Computed values

* H-Si(100)(2×1) with one Si-H bond on each dimer atom, one impact of a neutral 50 eV Ar atom, 0° incidence, line of flight 0.35 Å from H located 1.4 Å above the top and 0.28 Å from Si located at the top, surface temperature 0 K: DFT (r2SCAN) (remark: not checked against measurements; not converged with the k-mesh; one trajectory, not a mean) lasting energy change (of the relaxed slab and whatever left it, at rest, over the untouched slab and the free projectile) 9.49 eV